First-principles data

- rhombohedral At3 Bi1 (space group R-3): rev-vdW-DF2 mean electron mass 0.32 electron masses
- orthorhombic Bi1 Cu1 O2 (space group Pma2): r2SCAN+D3(BJ) (remark: doubtful) mean electron mass 0.59 electron masses
- BaSc2Se4O12 (space group P-1): DFT (r2SCAN) (remark: doubtful) mean electron mass 1.60 electron masses
- Hf3S5Se (space group Cm), +2.25% shear strain between [010] and [100]: r2SCAN+D3(BJ) (remark: doubtful) mean electron mass 0.59 electron masses
- KO (space group Cmce), +1.5% uniaxial strain along [100]: DFT-LDA mean electron mass 0.96 electron masses
- orthorhombic Li8 O8 Pb1 Sn1 (space group Amm2): DFT (PBEsol) mean electron mass 0.53 electron masses
- rhombohedral Ag6 As1 O8 P1 (space group R3), -3% (10-10) biaxial strain: DFT (PBEsol) (remark: doubtful: the cell isn't fully relaxed) mean electron mass 0.73 electron masses
- PbMg2Se2Te (space group Immm), +2.25% uniaxial strain along [001]: DFT (r2SCAN) mean electron mass 0.32 electron masses
- Tl3AgH4 (space group Imm2): HLE16 mean electron mass 0.32 electron masses
- triclinic C16H12N2O8PtS4 (space group P-1), P = 4 GPa: DFT-LDA mean electron mass 1.04 electron masses
- monoclinic zinc tantalate (space group C2), -1.2% (001) biaxial strain: DFT (PBEsol) mean electron mass 0.97 electron masses
- rhombohedral Ag1 As2 Rb5 (space group R-3m): LMBJ mean electron mass 0.28 electron masses